{"compound": "(001) Ni₃P surface", "space_group": "Cmcm, no. 63", "system": "thickness t = 6.6 Å", "method": "HISS", "average DOS within approximately ±0.2 eV of the Fermi level [states/eV per atom]": 0.320}
{"compound": "(101) CoGe₂ surface", "space_group": "I4/mcm, no. 140", "system": "thickness t = 9.4 Å", "lab value": "bulk CoGe2 (phase not stated): band gap 0 eV (metallic, no gap)", "method": "r2SCAN", "calculated band-gap energy [eV]": 0.00}
{"compound": "HfZrCN", "space_group": "P3m1, no. 156", "system": "neutral hafnium-on-zirconium antisite defect (site 2 of 3), 36-atom simulation cell", "method": "HSE03", "average DOS within approximately ±0.4 eV of the Fermi level [states/eV per atom]": 0.196}
{"compound": "WMo3S6Se2", "space_group": "Imm2", "system": "neutral S-on-Se antisite, 24-atom cell, from the pure elements", "method": "r2SCAN", "remark": "doubtful: it includes the strain energy of another functional's geometry", "energy of formation [eV]": -0.51}